compound	space group	system	theory	result
FePt4CuGa2	No. 123	-	r²SCAN + spin-orbit coupling	Fe orbital moment for magnetization along the c axis 0.019 μ_B; Fe orbital magnetic moment (spin quantization axis along a) 0.053 μ_B; Pt orbital magnetic moment (spin quantization axis along a) 0.025 μ_B
Rh2CoSb	I4/mmm	-	r²SCAN + spin-orbit coupling	MAE per unit volume 0.86 MJ/m³; magnetic anisotropy energy (MAE) 0.31 meV per magnetic atom; μ₀H_a 4.9 T; hardness parameter κ 2.33; theoretical maximum energy product 40 kJ/m³
two-layer pseudowollastonite (monocalcium silicate)	-	native O interstitial	r²SCAN with HSE06 band edges	ZPL energy for electron capture by the +1 charge state 5.50 eV; structural relaxation energy after a defect of charge +1 captures an electron 1.59 eV; avg. phonon energy (e⁻ capture at q = +1) 77 meV; HR factor S, lower limit (e⁻ capture, charge state +1) 20.7; classical barrier height E_b for radiationless electron capture at defect charge +1 2.40 eV; luminescence peak if a centre of charge +1 captures an electron radiatively 3.91 eV
La6RhO12	No. 148	-	r²SCAN + spin-orbit coupling	Rh orbital moment for magnetization along the c axis 0.005 μ_B; Rh orbital magnetic moment (spin quantization axis along a) 0.014 μ_B